Relaxed structures from a DFT study of O on N's site near the interface of Al2O3 on GaN(0001)

They can include metastable forms and reference structures, such as a clean host or a free molecule. Learned potentials proposed many of the starting structures, and made any amorphous part.

A periodic cell (Al52Ga75H4N74O80, net moment 1 μB), relaxed in HSE06:
285
Lattice="11.4785 0 0 -0.4415 11.47 0 -0.3313 -0.3754 23.6772" pbc="T T T"
N 7.859 5.503 0.047
N 0.791 10.091 0.033
N 8.737 2.463 0.11
N 2.523 4.009 0.074
N 10.953 4.791 0.117
N 6.961 8.556 0.15
N 6.537 0.175 0.229
N 0.333 1.693 0.191
N 4.745 6.271 0.165
N 3.903 9.369 0.183
N 1.682 7.067 0.251
N 10.042 7.835 0.288
N 9.153 10.895 0.278
Ga 7.342 3.738 0.553
Ga 5.153 1.479 0.667
Ga 2.156 2.198 0.7
Ga 4.302 4.479 0.746
Ga 2.542 10.63 0.739
Ga 8.295 0.73 0.845
Ga 10.479 3.017 0.764
Ga 1.224 5.249 0.798
Ga 9.581 6.008 0.796
Ga 6.547 6.757 0.767
Ga 3.477 7.58 0.817
Ga 0.341 8.362 0.831
Ga 5.665 9.83 0.825
Ga 10.966 11.341 0.796
Ga 8.683 9.087 0.881
N 5.193 1.45 2.66
N 2.115 2.209 2.671
N 10.496 2.983 2.717
O 7.396 3.734 2.69
N 4.314 4.498 2.71
N 1.226 5.27 2.74
N 9.61 6.013 2.748
N 6.529 6.783 2.729
N 2.54 10.627 2.704
N 10.952 11.381 2.738
N 8.283 0.706 2.773
N 3.438 7.568 2.754
N 0.354 8.336 2.766
N 8.721 9.095 2.804
N 5.648 9.861 2.761
Ga 3.427 0.935 3.346
Ga 6.506 0.186 3.377
Ga 0.361 1.699 3.362
Ga 8.776 2.447 3.404
Ga 5.579 3.203 3.357
Ga 2.542 3.983 3.365
Ga 10.947 4.756 3.396
Ga 7.858 5.566 3.39
Ga 4.758 6.282 3.368
Ga 1.673 7.051 3.397
Ga 10.064 7.814 3.394
Ga 6.954 8.579 3.41
Ga 3.867 9.362 3.376
Ga 0.796 10.117 3.404
Ga 9.183 10.883 3.402
N 6.52 0.183 5.322
N 3.427 0.939 5.303
N 0.349 1.696 5.319
N 8.741 2.474 5.333
N 5.65 3.228 5.292
N 2.543 3.987 5.321
N 10.946 4.751 5.345
N 7.85 5.516 5.316
N 4.76 6.293 5.317
N 1.665 7.045 5.344
N 10.063 7.809 5.341
N 6.968 8.588 5.349
N 3.867 9.359 5.326
N 0.785 10.109 5.347
N 9.185 10.884 5.347
Ga 4.313 4.506 5.937
Ga 11.392 -0.081 5.999
Ga 8.289 0.676 5.976
Ga 5.187 1.444 5.959
Ga 2.107 2.204 5.98
Ga 10.519 2.967 5.993
Ga 7.409 3.74 5.964
Ga 1.229 5.265 5.996
Ga 9.62 6.027 5.979
Ga 6.526 6.801 5.963
Ga 3.431 7.572 5.96
Ga 0.347 8.325 5.993
Ga 8.747 9.093 5.981
Ga 5.633 9.87 5.967
Ga 2.545 10.631 5.98
N 8.294 0.672 7.923
N 5.176 1.454 7.901
N 2.098 2.203 7.94
N 10.521 2.955 7.948
N 7.415 3.743 7.905
N 4.314 4.514 7.877
N 9.609 6.024 7.924
N 6.542 6.816 7.902
N 3.427 7.577 7.907
N 0.348 8.316 7.946
N 8.766 9.094 7.929
N 5.633 9.884 7.912
N 2.534 10.632 7.928
N -0.073 -0.092 7.954
N 1.219 5.263 7.965
Ga 8.74 2.456 8.546
Ga 5.635 3.237 8.512
Ga 2.571 3.98 8.55
Ga 4.769 6.303 8.497
Ga 6.98 8.62 8.522
Ga 3.864 9.367 8.545
Ga 6.512 0.205 8.563
Ga 3.423 0.934 8.589
Ga 0.352 1.671 8.636
Ga 10.908 4.751 8.587
Ga 7.845 5.532 8.565
Ga 1.678 7.059 8.582
Ga 10.068 7.792 8.591
Ga 0.792 10.086 8.618
Ga 9.197 10.882 8.585
N 5.633 3.259 10.436
N 4.784 6.323 10.418
N 6.489 0.253 10.509
N 3.4 0.93 10.544
N 8.742 2.461 10.48
N 2.602 3.979 10.511
N 7.816 5.537 10.525
N 10.072 7.757 10.545
N 6.992 8.671 10.453
N 3.855 9.38 10.486
N 9.22 10.89 10.532
N 0.347 1.639 10.633
N 10.878 4.748 10.561
N 1.7 7.032 10.566
N 0.805 10.021 10.584
Ga 1.226 5.22 11.009
Ga 10.477 2.933 11.146
Ga 7.393 3.723 11.055
Ga 4.378 4.561 11.075
Ga 6.514 6.875 11.072
Ga 3.492 7.591 11.088
Ga 8.777 9.113 11.095
Ga 5.634 9.926 11.064
Ga 8.284 0.678 11.172
Ga 5.148 1.526 11.171
Ga 2.124 2.218 11.208
Ga 2.541 10.617 11.212
Ga 9.536 6.025 11.275
Ga 0.342 8.24 11.257
Ga -0.506 11.274 11.3
H 8.324 0.647 12.712
O 1.098 5.033 12.841
O 6.591 7.394 12.836
O 4.797 1.942 12.944
O 7.317 3.374 12.878
O 4.767 4.78 12.923
O 3.889 7.511 12.89
O 9.082 8.968 12.925
O 5.337 9.996 12.88
O 1.838 2.463 13.05
O 10.395 3.008 13.085
O 9.034 6.142 13.138
O -0.241 10.713 13.099
O 2.561 10.842 13.101
O 0.229 7.858 13.17
Al 5.602 3.31 13.744
Al 8.148 7.68 13.663
Al 0.51 3.592 13.79
Al 5.301 8.384 13.806
Al 8.725 2.905 13.885
Al 4.033 6.076 13.918
Al 0.838 6.381 13.94
Al 4.171 10.889 13.939
Al 10.577 9.21 14.067
Al 1.134 11.143 14.31
Al 2.839 2.404 14.532
O 8.656 1.337 14.758
O -0.291 5.241 14.829
O 2.431 6.204 14.76
Al 9.337 5.743 14.913
O 6.973 8.625 14.854
O 5.531 0.471 15.01
O 4.118 3.593 15.001
O 4.257 9.421 14.976
O 5.088 6.866 15.061
O 9.644 7.628 15.107
O 0.419 0.788 15.18
O 3.039 0.754 15.229
O 6.651 2.98 15.226
O 8.971 4.026 15.18
O 0.713 9.633 15.239
O 9.449 10.251 15.217
Al 10.147 0.506 15.37
O 1.351 3.151 15.363
Al 7.021 1.176 15.585
O 7.529 5.948 15.668
Al 7.97 9.642 15.936
Al 6.505 7.328 16.122
Al 7.463 4.225 16.286
Al 4.5 0.841 16.495
Al 2.423 6.49 16.508
O 7.259 11.095 16.549
Al 0.625 1.977 16.636
Al -0.159 5.065 16.627
Al 4.345 3.959 16.726
Al 4.071 9.157 16.662
O 10.332 1.441 16.845
O 2.586 8.216 16.846
O 0.752 6.489 16.903
Al 0.977 9.099 16.889
O 9.733 5.827 16.962
Al 9.618 7.611 17.018
O 7.972 8.282 17.083
O 6.148 1.433 17.2
O 3.817 2.366 17.283
O 5.921 4.519 17.367
O 3.234 5.215 17.415
O 5.329 8.057 17.351
O 10.77 8.896 17.438
O -0.017 3.557 17.511
O 3.976 10.754 17.459
O 8.506 3.822 17.771
Al 9.562 2.462 18.023
Al 7.148 0.362 18.067
O 1.509 1.407 18.131
O 1.551 9.857 18.473
Al 9.063 5.361 18.69
O 8.492 1.187 18.751
Al 3.276 2.319 18.959
O 9.695 7.219 19.001
Al 5.068 7.685 19.065
Al 10.272 9.308 19.115
Al 1.529 -0.021 19.208
Al 5.885 4.645 19.186
O 5.907 10.797 19.247
O 2.128 3.684 19.35
O -0.634 11.025 19.305
Al 0.304 3.472 19.384
Al 2.926 5.324 19.37
O 4.647 6.018 19.419
O 3.742 8.818 19.423
O 8.682 10.124 19.364
Al 4.088 10.656 19.354
O 10.555 2.201 19.504
O 10.703 4.961 19.454
O 1.672 6.648 19.461
O 3.39 0.606 19.599
Al 1.938 8.451 19.649
Al 9.857 0.502 19.673
O 4.799 3.281 19.666
O 7.531 5.208 19.697
Al -0.199 6.669 19.812
O 6.491 8.103 19.942
Al 7.111 9.692 19.868
O 0.11 8.505 20.079
O 1.577 -0.28 21.133
O 0.534 3.628 21.308
O 3.048 5.135 21.298
O 3.974 10.626 21.319
O 9.314 0.632 21.407
O 6.732 2.121 21.36
O 3.401 2.288 21.546
Al 5.223 2.953 21.524
O 5.804 4.78 21.532
O 2.035 8.656 21.467
O 8.96 3.864 21.581
Al 7.6 5.138 21.621
O 10.779 6.323 21.554
O 7.24 9.759 21.637
Al 3.16 0.458 21.67
O 8.016 6.921 21.727
O 4.824 7.647 21.743
O 10.025 9.264 21.74
Al 0.474 9.595 21.763
Al 8.354 2.137 21.884
Al 2.232 3.647 21.86
Al 10.607 4.527 21.909
Al 6.626 8.072 21.889
Al 4.474 5.902 21.979
Al 3.659 9.009 22.005
Al 9.625 7.529 22.139
Al 8.764 10.477 22.136
H -0.018 1.297 22.849
H 6.24 -0.236 22.887
H 1.347 6.72 22.91
N 3.089 0.515 23.646
N 5.244 2.867 23.653

A periodic cell (Al104Ga150H8N149O159, charge +1), relaxed in HSE06:
570
Lattice="11.037 11.47 0 -11.92 11.47 0 -0.3313 -0.3754 23.6772" pbc="T T T"
N -3.619 5.498 0.043
N 0.79 10.09 0.038
N -6.343 14.71 0.009
N 0.351 21.56 0.039
N 2.524 4.008 0.078
N -0.526 4.786 0.125
N -3.185 13.933 0.123
N 8.299 13.927 0.116
N 2.082 15.476 0.078
N -0.967 16.259 0.118
N -4.063 16.971 0.068
N 0.335 1.689 0.196
N 4.743 6.27 0.176
N -4.519 8.556 0.153
N 6.961 8.554 0.156
N -7.576 9.366 0.185
N 3.902 9.367 0.186
N -5.385 11.644 0.238
N 6.096 11.643 0.235
N -0.111 13.162 0.197
N 4.305 17.737 0.168
N 1.68 7.066 0.256
N -1.437 7.834 0.293
N -2.328 10.894 0.28
N 9.154 10.89 0.281
N 1.241 18.534 0.254
N -1.878 19.302 0.292
Ga -4.578 15.207 0.539
Ga -8.936 10.626 0.74
Ga 2.542 10.63 0.74
Ga -6.769 12.945 0.674
Ga 4.716 12.956 0.672
Ga -9.766 13.668 0.701
Ga 1.718 13.667 0.7
Ga 6.911 15.209 0.673
Ga 3.869 15.941 0.749
Ga -1.006 3.011 0.772
Ga 4.297 4.48 0.751
Ga 1.219 5.247 0.799
Ga -1.905 6.004 0.801
Ga -4.925 6.75 0.769
Ga 3.473 7.582 0.819
Ga 0.337 8.36 0.834
Ga -5.814 9.823 0.826
Ga 5.664 9.832 0.824
Ga -0.514 11.338 0.795
Ga -3.625 12.194 0.845
Ga -1.438 14.488 0.765
Ga 0.786 16.715 0.796
Ga -2.336 17.477 0.796
Ga -5.376 18.229 0.771
Ga 3.039 19.044 0.816
Ga -0.099 19.829 0.83
Ga -0.956 22.809 0.798
Ga -2.797 9.083 0.881
Ga 8.684 9.088 0.881
Ga 7.857 12.203 0.851
N 2.116 2.207 2.673
N -0.976 2.976 2.723
N 4.317 4.496 2.717
N 1.23 5.267 2.742
N -4.949 6.79 2.73
N -8.936 10.626 2.707
N 2.537 10.626 2.706
N -0.53 11.381 2.739
N -6.724 12.919 2.668
N 4.741 12.914 2.664
N 1.667 13.677 2.672
N -1.429 14.454 2.72
O -4.522 15.2 2.717
N 6.954 15.201 2.674
N 3.864 15.963 2.712
N 0.784 16.736 2.74
N -5.393 18.246 2.734
N -0.966 22.846 2.74
N -1.866 6.019 2.752
N 3.435 7.566 2.757
N 0.351 8.336 2.769
N -2.76 9.098 2.805
N 8.722 9.089 2.805
N -5.831 9.859 2.763
N 5.646 9.854 2.761
N -3.641 12.178 2.775
N 7.846 12.163 2.777
N -2.311 17.476 2.751
N 2.995 19.036 2.754
N -0.089 19.801 2.766
Ga -8.496 12.404 3.346
Ga 2.99 12.409 3.342
Ga 5.198 14.688 3.332
Ga 0.351 1.7 3.36
Ga 2.538 3.98 3.365
Ga -0.539 4.753 3.387
Ga -3.639 5.5 3.359
Ga 4.753 6.285 3.369
Ga 1.668 7.049 3.396
Ga -1.423 7.805 3.39
Ga -4.524 8.567 3.406
Ga 6.954 8.58 3.407
Ga -7.611 9.357 3.374
Ga 3.864 9.363 3.373
Ga 0.794 10.116 3.402
Ga -2.297 10.88 3.4
Ga 9.179 10.888 3.398
Ga -5.415 11.647 3.377
Ga 6.065 11.659 3.367
Ga -0.08 13.167 3.361
Ga -3.139 13.909 3.406
Ga 8.284 13.957 3.37
Ga -6.348 14.669 3.361
Ga 2.11 15.45 3.361
Ga -0.967 16.226 3.396
Ga -4.061 17.041 3.391
Ga 4.322 17.744 3.358
Ga 1.234 18.516 3.394
Ga -1.857 19.283 3.391
Ga 0.354 21.585 3.402
N 0.349 1.694 5.316
N 2.543 3.984 5.319
N -0.534 4.75 5.339
N -3.63 5.517 5.311
N 4.759 6.292 5.315
N 1.664 7.043 5.342
N -1.417 7.81 5.339
N -4.512 8.588 5.347
N 6.967 8.585 5.346
N -7.612 9.357 5.323
N 3.865 9.358 5.323
N 0.782 10.108 5.345
N -2.296 10.885 5.345
N 9.185 10.88 5.344
N -5.401 11.653 5.32
N 6.076 11.652 5.315
N -8.493 12.408 5.302
N 2.981 12.407 5.301
N -0.097 13.165 5.316
N -3.183 13.945 5.328
N 8.299 13.941 5.325
N -6.269 14.697 5.289
N 5.201 14.695 5.292
N 2.098 15.454 5.318
N -0.977 16.219 5.343
N -4.072 16.982 5.311
N 4.317 17.76 5.31
N 1.222 18.512 5.34
N -1.858 19.275 5.338
N 0.343 21.576 5.343
Ga 4.31 4.506 5.935
Ga 4.744 12.919 5.948
Ga 3.875 15.97 5.927
Ga -0.087 -0.083 5.992
Ga 2.102 2.201 5.977
Ga -0.97 2.964 5.978
Ga 1.223 5.263 5.99
Ga -1.868 6.024 5.966
Ga -4.948 6.794 5.951
Ga 6.524 6.801 5.96
Ga -8.045 7.566 5.953
Ga 3.428 7.572 5.957
Ga 0.343 8.323 5.989
Ga -2.734 9.09 5.976
Ga 8.746 9.094 5.976
Ga -5.845 9.865 5.963
Ga 5.633 9.872 5.96
Ga -8.934 10.628 5.976
Ga 2.543 10.632 5.976
Ga -0.528 11.386 5.996
Ga -3.634 12.143 5.974
Ga 7.847 12.153 5.961
Ga -6.735 12.911 5.957
Ga 1.664 13.672 5.976
Ga -1.402 14.436 5.99
Ga -4.513 15.209 5.966
Ga 6.965 15.208 5.951
Ga 0.789 16.732 5.992
Ga -2.301 17.496 5.976
Ga -0.095 19.792 5.989
N 2.097 2.201 7.934
N -0.959 2.953 7.937
N -4.065 3.741 7.898
N 4.315 4.512 7.87
N -1.871 6.022 7.915
N -4.938 6.814 7.894
N 6.542 6.813 7.895
N -8.052 7.574 7.9
N 3.427 7.575 7.902
N 0.347 8.314 7.94
N -2.714 9.093 7.923
N -5.847 9.883 7.907
N 5.632 9.881 7.903
N -8.945 10.63 7.922
N 2.532 10.63 7.923
N -11.993 11.375 7.946
N -0.516 11.377 7.949
N -3.628 12.142 7.918
N 7.853 12.141 7.911
N -6.744 12.923 7.895
N 4.733 12.921 7.894
N 1.654 13.671 7.934
N -1.401 14.422 7.942
N -4.506 15.211 7.902
N 3.87 15.982 7.869
N -2.313 17.491 7.917
N -0.094 19.783 7.939
N -3.155 20.561 7.922
N 1.218 5.261 7.958
N 0.775 16.73 7.959
Ga -2.741 2.455 8.537
Ga 2.57 3.98 8.544
Ga -6.709 6.299 8.49
Ga 4.768 6.303 8.492
Ga -4.501 8.616 8.516
Ga 6.979 8.62 8.516
Ga -7.615 9.363 8.54
Ga 3.863 9.367 8.54
Ga -3.181 13.923 8.545
Ga -6.287 14.705 8.51
Ga 5.193 14.705 8.503
Ga 2.131 15.448 8.545
Ga 0.347 1.671 8.627
Ga -0.574 4.749 8.579
Ga -3.635 5.528 8.557
Ga 1.676 7.057 8.577
Ga -1.413 7.788 8.584
Ga -10.688 10.085 8.613
Ga 0.791 10.084 8.615
Ga -2.283 10.879 8.582
Ga 9.195 10.882 8.576
Ga -5.41 11.672 8.561
Ga 6.072 11.674 8.551
Ga -8.499 12.402 8.584
Ga 2.981 12.403 8.585
Ga -0.09 13.139 8.635
Ga -1.013 16.22 8.583
Ga -4.077 17.001 8.563
Ga 1.236 18.527 8.576
Ga -1.853 19.261 8.586
N -6.695 6.319 10.412
N 4.784 6.323 10.412
N -4.489 8.669 10.446
N 6.991 8.67 10.445
N -6.288 14.727 10.431
N 5.191 14.727 10.427
N -2.736 2.46 10.472
N 2.602 3.98 10.502
N -3.663 5.534 10.517
N -1.407 7.755 10.536
N -7.625 9.375 10.478
N 3.854 9.38 10.478
N -2.26 10.888 10.526
N 9.22 10.888 10.522
N -5.435 11.721 10.506
N 6.051 11.721 10.495
N -8.521 12.397 10.536
N 2.957 12.4 10.539
N -3.179 13.929 10.475
N 2.159 15.447 10.505
N -4.106 17.006 10.52
N -1.849 19.225 10.538
N 0.345 1.639 10.621
N -0.601 4.746 10.551
N 1.7 7.031 10.559
N -10.675 10.02 10.576
N 0.804 10.02 10.579
N -0.094 13.108 10.629
N -1.044 16.217 10.553
N 1.257 18.5 10.557
Ga 1.224 5.218 11.005
Ga 0.784 16.689 11.005
Ga -1.004 2.932 11.142
Ga -4.087 3.721 11.05
Ga 4.378 4.56 11.072
Ga -4.964 6.871 11.067
Ga 6.513 6.876 11.072
Ga -7.986 7.586 11.084
Ga 3.492 7.592 11.082
Ga -2.704 9.11 11.09
Ga 8.776 9.113 11.09
Ga -5.847 9.922 11.062
Ga 5.634 9.928 11.058
Ga -1.444 14.402 11.144
Ga -4.527 15.192 11.05
Ga 3.937 16.027 11.071
Ga 2.122 2.216 11.196
Ga -8.939 10.614 11.206
Ga 2.54 10.617 11.21
Ga -3.639 12.145 11.169
Ga 7.842 12.147 11.165
Ga -6.776 12.996 11.17
Ga 4.711 12.991 11.16
Ga 1.684 13.687 11.211
Ga -1.943 6.023 11.27
Ga 0.34 8.237 11.252
Ga -11.986 11.274 11.293
Ga -0.508 11.27 11.299
Ga -2.385 17.494 11.272
Ga -0.1 19.709 11.251
H -3.603 12.11 12.709
H 7.886 12.112 12.705
O 1.095 5.031 12.835
O -4.888 7.388 12.83
O 6.593 7.401 12.831
O 0.654 16.507 12.835
O -7.592 7.502 12.884
O 3.894 7.52 12.881
O -2.398 8.962 12.918
O -6.149 9.988 12.876
O 5.337 10.009 12.872
O -7.142 13.43 12.938
O 4.374 13.387 12.935
O -4.604 14.842 12.87
O 6.875 14.841 12.872
O 4.316 16.236 12.921
O -7.146 16.259 12.915
O -2.834 20.441 12.92
O 1.836 2.456 13.032
O -1.082 3.007 13.079
O -2.441 6.137 13.132
O -0.242 10.708 13.095
O -8.917 10.836 13.09
O 2.558 10.842 13.097
O 1.397 13.94 13.052
O -1.528 14.481 13.077
O -2.884 17.614 13.13
O -0.681 22.189 13.092
O 0.227 7.852 13.16
O -0.21 19.33 13.161
Al -3.332 7.675 13.661
Al -6.316 14.786 13.741
Al 5.157 14.765 13.742
Al -3.769 19.154 13.661
Al 0.516 3.587 13.785
Al -6.179 8.376 13.803
Al 5.304 8.398 13.802
Al 0.062 15.069 13.788
Al -2.754 2.907 13.883
Al 4.041 6.086 13.909
Al 0.839 6.379 13.939
Al -7.314 10.879 13.941
Al 4.171 10.909 13.933
Al -3.199 14.374 13.884
Al 3.589 17.538 13.916
Al 0.397 17.854 13.937
Al -0.904 9.203 14.066
Al -1.341 20.686 14.065
Al -10.343 11.146 14.306
Al 1.132 11.129 14.315
Al -9.062 13.867 14.502
Al 2.378 13.873 14.549
O 2.438 6.203 14.747
O -3.261 12.802 14.747
O -0.286 5.24 14.833
O -4.511 8.62 14.849
O 6.978 8.63 14.849
O 8.215 12.808 14.755
O -0.733 16.71 14.821
O 1.987 17.671 14.76
Al -2.138 5.74 14.91
Al -2.582 17.214 14.908
O -7.226 9.412 14.975
O 4.264 9.434 14.969
O -6.384 11.937 14.997
O 5.089 11.947 15.017
O 3.671 15.049 15.005
O -7.794 15.064 14.99
O -6.391 6.859 15.055
O 5.089 6.876 15.057
O -1.841 7.625 15.102
O -2.273 19.099 15.102
O 0.427 0.787 15.186
O -2.509 4.027 15.178
O 0.707 9.613 15.235
O -2.034 10.244 15.21
O 9.454 10.259 15.217
O -8.87 12.217 15.211
O -0.024 12.247 15.181
O 2.596 12.22 15.229
O -5.26 14.447 15.216
O 6.209 14.451 15.224
O -2.946 15.496 15.175
O 0.272 21.104 15.233
O 1.372 3.143 15.343
Al -1.776 11.968 15.369
Al 9.711 11.986 15.371
O 0.891 14.619 15.368
Al -4.895 12.641 15.578
Al 6.582 12.648 15.588
O -3.947 5.948 15.669
O -4.39 17.419 15.658
Al -3.514 9.639 15.93
Al 7.975 9.645 15.935
Al -4.978 7.325 16.121
Al 6.509 7.332 16.117
Al -4.017 4.226 16.286
Al -4.455 15.695 16.279
Al 2.436 6.502 16.493
O -4.218 11.095 16.545
Al -7.415 12.308 16.485
Al 4.058 12.313 16.501
Al 1.977 17.954 16.511
Al 0.638 1.999 16.631
Al -0.147 5.097 16.634
O 7.26 11.095 16.55
Al 0.173 13.434 16.641
Al -0.603 16.52 16.62
Al -7.414 9.153 16.662
Al 4.082 9.168 16.656
Al -7.583 15.431 16.714
Al 3.905 15.424 16.731
O -1.139 1.478 16.833
O -8.901 8.214 16.847
O 2.607 8.221 16.84
O -1.598 12.903 16.844
O 0.753 6.547 16.865
Al 0.97 9.057 16.885
O 0.308 17.941 16.908
Al 0.536 20.578 16.887
O -1.741 5.833 16.969
Al -1.871 7.615 17.017
O -2.188 17.291 16.956
Al -2.298 19.076 17.017
O -3.516 8.283 17.082
O 7.978 8.282 17.079
O -5.772 12.901 17.191
O 5.711 12.907 17.204
O -8.102 13.835 17.271
O 3.373 13.833 17.295
O 3.222 5.214 17.407
O -6.158 8.05 17.35
O 5.337 8.064 17.35
O -0.722 8.899 17.439
O -6.004 15.99 17.352
O 5.48 15.986 17.374
O 2.793 16.682 17.417
O -1.147 20.364 17.437
O 0.036 3.589 17.506
O -7.507 10.753 17.455
O 3.982 10.756 17.465
O -0.474 15.017 17.516
O -2.971 3.827 17.771
O -3.419 15.29 17.769
Al -1.935 2.456 18.026
Al -2.359 13.93 18.024
Al -4.772 11.832 18.062
Al 6.703 11.827 18.068
O -10.4 12.887 18.134
O 1.054 12.866 18.13
O 1.544 9.84 18.47
O -9.929 9.862 18.475
Al -2.419 5.362 18.699
O 8.054 12.645 18.749
Al -2.856 16.826 18.688
O -3.432 12.656 18.756
Al -8.658 13.783 18.94
O -1.789 7.223 19.011
Al 2.855 13.792 18.981
O -2.225 18.677 18.997
Al -6.414 7.681 19.066
Al 5.069 7.686 19.062
Al -1.212 9.303 19.119
Al -1.642 20.786 19.11
O -5.576 10.8 19.245
Al 1.085 11.439 19.202
Al -10.389 11.454 19.211
Al -6.037 16.112 19.166
Al 5.447 16.11 19.199
O 5.909 10.791 19.251
O -0.637 11.019 19.317
O -1.073 22.504 19.302
Al 0.306 3.48 19.377
O 2.136 3.683 19.366
Al 2.926 5.326 19.37
O -6.834 6.015 19.426
O 4.648 6.015 19.411
O -7.74 8.817 19.425
O 3.742 8.814 19.433
O -2.8 10.124 19.377
O 8.688 10.119 19.376
Al -7.394 10.655 19.351
Al 4.089 10.653 19.358
Al -0.137 14.931 19.387
O 1.687 15.148 19.356
Al 2.484 16.791 19.374
O -0.923 2.209 19.492
O -0.777 4.965 19.456
O 1.664 6.644 19.455
O -1.372 13.667 19.51
O -1.222 16.421 19.469
O 1.227 18.116 19.464
O -8.53 12.079 19.605
O 2.946 12.069 19.601
Al 1.493 19.92 19.649
O -3.946 5.203 19.709
Al 1.936 8.447 19.652
Al -2.066 11.969 19.676
Al 9.418 11.979 19.682
O -7.116 14.749 19.661
O 4.361 14.748 19.679
O -4.395 16.67 19.698
Al -0.207 6.67 19.823
Al -0.643 18.136 19.81
O -4.994 8.105 19.945
O 6.49 8.098 19.948
Al -4.375 9.694 19.871
Al 7.114 9.687 19.871
O 0.106 8.503 20.089
O -0.336 19.976 20.078
O -10.344 11.194 21.139
O 1.137 11.183 21.137
O 0.533 3.627 21.311
O 3.048 5.14 21.303
O -7.506 10.625 21.323
O 3.974 10.624 21.325
O 0.092 15.089 21.316
O 2.601 16.605 21.304
O -2.609 12.102 21.416
O 8.877 12.105 21.413
O -5.193 13.59 21.382
O 6.288 13.568 21.353
O 2.034 8.647 21.472
O -9.448 8.657 21.469
O 2.959 13.753 21.549
Al -6.701 14.426 21.51
O 5.361 16.246 21.538
O -2.52 3.858 21.589
O -0.703 6.318 21.563
O -4.247 9.761 21.641
O 7.243 9.753 21.641
O -8.506 13.761 21.564
Al 4.795 14.417 21.558
O -2.966 15.333 21.592
O -6.12 16.246 21.552
Al -4.324 16.603 21.613
O -1.141 17.794 21.557
Al -3.881 5.13 21.652
O -3.466 6.922 21.73
O -6.656 7.644 21.748
O -1.457 9.26 21.75
Al -8.757 11.928 21.672
Al 2.718 11.924 21.672
O -3.906 18.382 21.736
O 4.826 7.643 21.752
Al 0.472 9.59 21.764
O -1.891 20.733 21.751
Al 0.031 21.066 21.766
Al 2.233 3.648 21.857
Al -0.875 4.52 21.916
Al -4.855 8.07 21.889
Al 6.626 8.069 21.891
Al -3.566 13.604 21.89
Al 7.9 13.608 21.907
Al 1.793 15.112 21.861
Al -1.312 15.996 21.902
Al 4.473 5.901 21.989
Al -7.821 9.006 22.004
Al 3.658 9.006 22.005
Al 4.033 17.366 21.981
Al -1.858 7.524 22.144
Al -2.719 10.473 22.136
Al 8.765 10.479 22.138
Al -2.295 18.998 22.141
H -0.019 1.295 22.854
H 1.344 6.72 22.916
H -5.683 11.232 22.896
H 5.8 11.238 22.893
H -0.46 12.768 22.855
H 0.907 18.187 22.913
N -8.83 11.984 23.655
N 2.647 11.984 23.652
N 4.815 14.337 23.655
